r²SCAN+rVV10 predicts that a free-standing (-111) film of 6 cation layers cut from monoclinic (P21/c) HfO2 (bare, doped with 1 Zr for Hf per 44 Å² cell, dopants in the second cation layer) (remark: not checked against measurements) has a solution energy (taking up monoclinic ZrO2 and giving off monoclinic HfO2) of 0.004 eV per Zr and a ΔE_vac(doped) − ΔE_vac(undoped) with ΔE_vac taken as dopant-side face minus far face of -0.03 eV.